crystal & symmetry & system & method & remark & result \\
\hline
Ge(110):H, one H on each top Ge atom, after substituting Cl for 4.4 H per nm² & - & removal of one surface atom as GeCl2(g), A = 1.36 nm² per surface cell & rev-vdW-DF2//r2SCAN+rVV10 & not checked against measurements; an upper bound & removal energy (at the easiest site found, with any ligands taken from the surface) 2.64 eV \\
amorphous In2O3 & - & O atom (neighbours In at 2.07 Å (which has 5 O), In at 2.08 Å (5 O), In at 2.11 Å (4 O)), defect-free, quenched sample 7, 1 eV broadening, energy scale calibrated to ZnO's measured peak & r2SCAN with a full core hole & such values missed their lab check; a learned potential made the glass & onset of the O K-edge absorption (where the cross-section reaches 0.25 Mb) 531.33 eV; centroid of the O K-edge absorption (over 528 to 548 eV) 538.60 eV; peak energy of the O K-edge absorption (1st of 4 peaks) 533.2 eV; peak energy of the O K-edge absorption (2nd of 4 peaks) 536.1 eV; peak energy of the O K-edge absorption (3rd of 4 peaks) 540.1 eV; peak energy of the O K-edge absorption (4th of 4 peaks) 546.1 eV \\
beta-Ga2O3 & C2/m & S on O's site, charge +3, spin 1/2, on the O site with 3 Ga at a mean 1.91 Å, about C1 symmetry, nucleus: Ga with 3 O at 1.78 to 1.81 Å and 1 S at 2.36 Å, 2.36 Å from the atom with the most spin & PBEsol on HSE06 geometries & this charge is never the stable one & quadrupole coupling eQVzz/h of ⁶⁹Ga 57.7 MHz; net spin on the atom (in its Voronoi cell) 0.000 electrons \\
the reaction cyclo[CH(CH2CH3)CH2CH2CH2CH2]* → cyclo[C(CH2CH3)CH2CH2CH2CH2]* + H* on Ir(100) & - & - & harmonic transition-state theory on RPBE//rev-vdW-DF2 & the reactant is unbound in this method, so this means little & log10 of the forward rate constant in s⁻¹ (200 °C) 2.7; log10 of the forward rate constant in s⁻¹ (300 °C) 4.4; log10 of the forward rate constant in s⁻¹ (400 °C) 5.7 \\
alpha-cristobalite SiO$_2$ (101) surface carrying 4.9 × 10¹⁴ single silanols/cm² & - & band of the O-H stretch of OH bonded to Si (one mode per cell) at the reacting site after the step O-HfCl3* + iPrOH → O-HfCl2(OiPr)* + HCl (earlier: HfCl4 binds at O-H and loses Cl as HCl), A$_{cell}$ = 1.6 nm² & PBEsol & such values missed their lab check in r2SCAN+rVV10; another conformer than in r2SCAN+rVV10; the product may have lower forms & harmonic wavenumber 3621 cm-1 \\
reconstructed β-Si$_3$N$_4$(0001) surface, free of adsorbates & - & one impact of a neutral 25 eV Cl atom, incidence along the surface normal, impact parameter 1.78 Å with respect to N at 0.8 Å depth and 0.46 Å with respect to Si at 1.9 Å depth, surface temperature 0 K, depth counted downward from the top host atom & r2SCAN molecular dynamics & one trajectory, not a mean & gain in potential energy (at 40.2 fs) 12.45 eV; gain in potential energy (at 57.7 fs) 14.24 eV; gain in potential energy (at 140.1 fs) 6.90 eV; gain in potential energy (at 293.2 fs) 2.96 eV; gain in potential energy (at 461.6 fs) 0.99 eV; gain in potential energy (at 632.8 fs) -0.15 eV \\
polar o-HfO$_2$ with 12.5% of the cations replaced by Sc and 3.12% of the O sites left vacant as compensation & - & (001)-oriented film, ε = 0% (biaxial), one Hf$_{28}$Sc$_4$O$_{62}$ special quasirandom structure, monodomain, x1 along the long cell axis, x3 along P referenced to fluorite & r2SCAN+rVV10 & not checked against measurements & piezoelectric constant e33 -0.94 C/m²; piezoelectric constant e31 -0.76 C/m²; piezoelectric constant e32 -1.01 C/m²; piezoelectric constant e15 -0.03 C/m²; piezoelectric constant e24 0.59 C/m² \\
monoclinic WO$_3$ & #14 & substitutional cerium impurity at the tungsten site ($\mathrm{Ce_{W}}$) & DD-RSH-CAM & - & distance from the Ce atom to its nearest neighbour, O (charge -2) 2.03 Å; displacement of the Ce atom from the lattice site (charge -2) 0.13 Å \\
gaseous Co(MeCp)(chd) & - & name: (1,3-cyclohexadiene)(methylcyclopentadienyl)cobalt & ωB97X-D3(BJ) & - & Hirshfeld charge on the Co atom 0.09 e; Hirshfeld charge on the methylcyclopentadienyl ligand -0.01 e; Hirshfeld charge on the 1,3-cyclohexadiene ligand -0.08 e \\
H-saturated Si(100)-2×1 (two H per dimer, one on each Si) & - & gain peak (mostly the bend of CH bonded to two C) in the infrared difference spectrum (after less before, reacting groups only, field normal to the surface, 20 cm-1 line width) of the step Si-H* + CoCp2 → Si-C5H5* + CoH(C5H5), A$_{cell}$ = 1.2 nm² & r2SCAN+rVV10 & the product may have lower forms & harmonic wavenumber 1101 cm-1 \\
alpha-Al$_2$O$_3$ & - & carbon–carbon defect pair ($\mathrm{C_{O}}$–$\mathrm{C_{O}}$), charge -1, spin 1/2, about C1 symmetry, nucleus: Al with 5 O at 1.81 to 2.12 Å and 1 C at 1.99 Å, 1.99 Å from the atom with the most spin & HSE06 & the isotropic part lacks core polarization & principal ²⁷Al hyperfine value (smallest in size) 10.4 MHz; principal ²⁷Al hyperfine value (middle in size) 11.2 MHz; principal ²⁷Al hyperfine value (largest in size) 19.9 MHz \\
the aqueous cleavage of the Sn-O bond of Sn(OH)3-OSi(OH)3 (a cluster model of a silicate of Sn) by HF2⁻ & - & 3 further explicit waters, etchant at 1 mol/L, a path on which the metal first binds the new group & LC-ωPBE-D3(BJ)/SMD//B3LYP-D4 & this method missed its lab check; the change with temperature is unreliable; the metal has fewer neighbors than in many solids, so may react far more easily than its film; the metal may hold too few waters; ωB97M-V's barriers on metals are below measured ones; forms with a further bridge, which can be much lower, were left out & log10 of the Eyring rate per bond in s⁻¹ (80 °C, 1 mol/L of etchant) 6.0 \\
amorphous ternary oxide containing indium and gallium in a mole ratio of 1 to 5 & - & O atom (bonded to 3 In and 1 Ga; 3.18 Å from the defect) at an O vacancy holding two H (charge +2; as one H on metal and a hydroxyl; the missing O was bonded to 3 Ga; nearest metals Ga at 1.9 Å, Ga at 2.2 Å, Ga at 2.3 Å, In at 3.5 Å and Ga at 3.7 Å) & LAK on r2SCAN geometries & such values missed their lab check; a learned potential made the glass & quadrupole coupling C_Q of ¹⁷O -2.24 MHz \\
Ni2Si & Pnma & Ca on Ni's site, the lowest of the inequivalent sites, rich limits set by the pure elements or spontaneous vacancies, ignoring other compounds & optB86b-vdW on r2SCAN geometries & not checked against measurements & solution energy (Ni-rich, Ca from bulk Ca) 2.32 eV; solution energy (Si-rich, Ca from bulk Ca) 1.51 eV \\
Si-terminated MnP-type RhSi(011) with Sc substituted for one Rh atom 0.5 Å below the surface & - & lattice constants ordered b < a < c, scandium displaced from the site upon relaxation & RPBE on rescaled rev-vdW-DF2 geometries & the same calculation in rev-vdW-DF2 missed its lab check on pure metals & substitution energy (Sc taken from solid Sc, Rh returned to solid Rh) 0.56 eV; segregation energy (from the like site 3.3 Å deep, negative if this site is favored) -0.41 eV \\
cubic RhAl & #221 & randomly distributed F_Rh substitutional defects, 11.8 defects per 100 lattice sites, i.e. 24% of the Rh sublattice & PBEsol & the lattice partly rebuilt itself on relaxing & shortest distance from F to the nearest F 2.15 Å; shortest distance from F to the nearest Rh 2.23 Å; shortest distance from F to the nearest Al 1.77 Å; shortest distance from Rh to the nearest Rh 2.81 Å; shortest distance from Rh to the nearest Al 2.39 Å; shortest distance from Al to the nearest Al 2.68 Å \\
Ga vacancy near the pseudomorphic Al$_{0.25}$Ga$_{0.75}$N/GaN(0001) interface & - & 1.6 Å into the GaN from interface 2 (N-face (000$\bar{1}$) GaN against Al$_{0.25}$Ga$_{0.75}$N), site bonded to 4 N & r2SCAN & one site in one model; the defect moves or rebonds away from this site; a broken-symmetry spin state; the same calculation in HSE06 missed its lab check & effective correlation energy U (charge +2) -0.50 eV; effective correlation energy U (charge +1) 0.11 eV \\
a-InGaZnO (In:Ga:Zn = 2:3:1) & - & O atom (bonded to 3 In; 2.73 Å from the defect) at an O vacancy (charge +2; the missing O was bonded to 2 In, 1 Ga and 1 Zn; nearest metals In at 2.3 Å, Zn at 2.3 Å, In at 2.9 Å, Ga at 2.9 Å and Ga at 3.4 Å) & HSE06 on r2SCAN geometries & such values missed their lab check; a learned potential made the glass & quadrupole coupling C_Q of ¹⁷O 5.67 MHz \\
O-deficient orthorhombic Pca2_1 ZrO$_2$ with uncompensated vacancies on 1.56% of the O sites & - & sharing the in-plane lattice of the polar phase's (001) film at +2% biaxial strain, in the orientation where its own energy is lowest, Zr$_{32}$O$_{63}$ computational cell & PBEsol & not checked against measurements & shortest edge of the pseudocubic cell 4.983 Å; middle edge of the pseudocubic cell 5.152 Å; longest edge of the pseudocubic cell 5.360 Å \\
elementary step *SiBr$_3$CH$_3$ → *SiBr$_2$CH$_3$ + *Br on the Si/Ti-terminated (131) facet of TiSi$_2$ (C54 structure, a < b < c) & - & - & harmonic transition-state theory on optB88-vdW//rev-vdW-DF2 & the same calculation in rev-vdW-DF2 missed its lab check on barriers & log10 of the forward rate constant in s⁻¹ (200 °C) 12.4; log10 of the forward rate constant in s⁻¹ (300 °C) 12.5; log10 of the forward rate constant in s⁻¹ (400 °C) 12.6; log10 of the backward rate constant in s⁻¹ (300 °C, per site at unit coverages) -8.3; log10 of the reaction probability per collision from the gas (300 °C) 0.0 \\
amorphous ternary oxide containing indium and gallium in a mole ratio of 3 to 1 & - & O atom (bonded to 1 In and 2 Ga; 2.63 Å from the defect) at an O vacancy (charge +2; the missing O was bonded to 2 In and 1 Ga; nearest metals Ga at 2.3 Å, In at 2.5 Å, In at 2.5 Å, Ga at 2.6 Å and In at 2.9 Å) & r2SCAN & not checked against measurements; a learned potential made the glass; without the cell's charged background, about 0.2 eV higher per unit of positive charge; with the core hole its sign may differ & initial-state O 1s binding-energy shift (relative to its element's mean in the defect-free film) 0.64 eV; initial-state O 1s binding-energy shift (relative to the same atom without the defect) 0.29 eV \\
gaseous MoO2H(iPr-amd) & - & name: (N,N'-diisopropylacetamidinato)hydridodioxomolybdenum & ωB97X-D3(BJ) & - & Hirshfeld charge on the Mo atom 0.80 e; Hirshfeld charge on each O atom -0.38 e; Hirshfeld charge on the lone H on the central Mo -0.10 e; Hirshfeld charge on the N,N'-diisopropylacetamidinato ligand 0.06 e \\
amorphous ternary oxide containing gallium and zinc in a mole ratio of 1 to 2 & - & Zn atom (bonded to 4 O; 2.46 Å from the defect) at interstitial H (charge +1; as a hydroxyl; nearest metals Zn at 2.5 Å, Zn at 2.5 Å, Zn at 2.5 Å, Zn at 2.8 Å and Zn at 2.8 Å) & HSE06 on r2SCAN geometries & such values missed their lab check; a learned potential made the glass; the sign means little, as η is near 1 & quadrupole coupling C_Q of ⁶⁷Zn -19.5 MHz \\
In atom adsorbed on the surface of a freestanding 1T-PtS$_2$ monolayer & - & - & rev-vdW-DF2 & not checked against measurements & binding energy of the free neutral atom to the sheet (positive if bound) 1.86 eV \\